Simulation summary

compound & symmetry & method & calculated E$_{gap}$ [eV] \\
\hline
Al$_{8}$PAs$_{5}$Sb$_{2}$ & R3m & SCAN+rVV10 & 0.67 \\
Ni$_{2}$AuAgSb$_{4}$ & P2/m & PBEsol & 0.00 \\